DFT results

At the r²SCAN level, Zn-substituted InAlP₂ (P-4m2, 6.25% of Al atoms replaced, dopant density 6.8×10²⁰ cm⁻³) (ordered alloy phase, periodic dopants in the neutral charge state, lattice vectors of the r2SCAN-relaxed undoped host) (remark: the same calculation in HSE06 missed its lab check) shows a Δm*_opt/m*_opt due to SOC (undoped host, rigid bands, same p) of 3 %.

According to r²SCAN, ZnTe (F-43m) with As on 3.12% of the Te sites (5.6×10²⁰ cm⁻³) (periodic array of neutral dopants, at the undoped r2SCAN+rVV10 lattice) (remark: the same calculation in HSE06 missed its lab check) has a Δm*_opt/m*_opt due to SOC (undoped host, rigid bands, same p) of 13 %.